Computed values

* ordered Li3As0.5P0.5 [P-6m2]: r²SCAN effective mass of holes in the a–b plane 0.69 m_e, hole effective mass along the c axis 2.8 m_e
* Cs2Cd2Te2Se [C2/m]: r2SCAN+rVV10 hole mass along the b-axis 0.43 m_e, hole mass 15° off the ab-plane normal 2.0 m_e, hole effective mass at 15° from the a axis 12 m_e
* Na2MnBr2Cl2 [Cmmm]: r2SCAN+U+rVV10 hole effective mass along the c axis 0.49 m_e
* Na2Cd3Cl8 [C2/m]: r2SCAN+rVV10 hole effective mass at 2° from the a axis 2.0 m_e, hole mass along the b-axis 3.5 m_e, hole mass 2° off the ab-plane normal 11 m_e